When triclinic ordered Sn0.75Ge0.75Si1.5N4 (P1, no. 1) (biaxial ε∥ = -1.5%, (010) plane) is calculated with r²SCAN, the strain energy per atom is 6.917 meV/atom and the average of the two in-plane principal stresses (tension taken as positive) is -5.808 GPa.
We ran GGA-PBEsol on hexagonal ordered InGa0.5Al0.5O3 (P-6m2, no. 187) (biaxial ε∥ = -0.5%, (0001) plane) and found that its strain energy per atom is 0.639 meV/atom and its average of the two in-plane principal stresses (tension taken as positive) is -1.627 GPa.
We ran PET-OMAD-S (machine-learned potential) on tetragonal ordered Mg0.5Zn0.5O (P4/mmm, no. 123) (biaxial ε∥ = +0.75%, (001) plane) and found that its strain energy per atom is 0.865 meV/atom and its average of the two in-plane principal stresses (tension taken as positive) is 1.972 GPa.
When cubic Cl6 Te1 Tl2 (Fm-3m, no. 225) (uniaxially strained by -2% along [001]) is calculated with DFT-LDA, the strain energy per atom is 0.794 meV/atom and the uniaxial normal stress (compression negative) is -0.440 GPa.
We ran PET-OMAD-S+D3(BJ) (machine-learned potential) on MoSSe (P-3m1) (+1.5% uniaxial strain along [0001]) and found that its strain energy per atom is 0.988 meV/atom and its uniaxial normal stress (compression negative) is 1.159 GPa.
When monoclinic NiTi (biaxial ε∥ = -3%, (010) plane) is calculated with MEAM (force field) (remark: doubtful: it relaxed to a cell whose proportions differ from the given one's by over 8%), the strain energy per atom is 12.62 meV/atom and the average of the two in-plane principal stresses (tension taken as positive) is -5.009 GPa.
When monoclinic ordered Hf0.5Zr0.5O2 (Pc, no. 7) (biaxial ε∥ = -1.5%, (001) plane) is calculated with PET-MAD-S 1.6 (machine-learned potential), the strain energy per atom is 7.480 meV/atom and the average of the two in-plane principal stresses (tension taken as positive) is -7.318 GPa.
We ran GFN1-xTB (tight binding) on hcp titanium (biaxial ε∥ = +1.6%, (0001) plane) and found that its strain energy per atom is 8.722 meV/atom and its average of the two in-plane principal stresses (tension taken as positive) is 3.899 GPa.
We ran GGA-PBEsol on MgPb2Se2Te (Imm2) (-0.75% biaxial strain in the (010) plane) and found that its strain energy per atom is 1.481 meV/atom and its average of the two in-plane principal stresses (tension taken as positive) is -1.137 GPa.
When In2GaAs3 (I-4m2) (+3% biaxial strain in the (001) plane, other dimensions held) is calculated with PET-OMAD-S (machine-learned potential), the strain energy per atom is 16.46 meV/atom and the average of the two in-plane principal stresses (tension taken as positive) is 3.170 GPa.
We ran GGA-PBE on trigonal ordered Cd0.5Zn0.5O (P3m1, no. 156) (biaxial ε∥ = -1.2%, (0001) plane) and found that its strain energy per atom is 2.261 meV/atom and its average of the two in-plane principal stresses (tension taken as positive) is -1.909 GPa.
We ran rigid-ion Morse (force field) on wurtzite MgO (P63mc) (+1.5% biaxial strain in the (0001) plane) and found that its strain energy per atom is 0.647 meV/atom and its average of the two in-plane principal stresses (tension taken as positive) is -0.237 GPa.